Simulation summary

HSE run on ScAlV2O6 (P1) finished: calculated smallest direct band-gap energy Eg,dir = 2.64 eV
r²SCAN run on NiPt8 (I4/mmm) finished: ρλ figure of merit along the worst transport axis = 8.11 ×10⁻¹⁶ Ω m²
r2SCAN+rVV10 run on C12H8CuN10 (P21/c) finished: local magnetic moment on Cu = 0.69 μ_B
r2SCAN+rVV10 run on K2Cu2PaTe4 (C2/m) finished: magnitude of e²qQ/h at the Cu site = 8.02 MHz, highest ν_NQR(Cu) = 4.21 MHz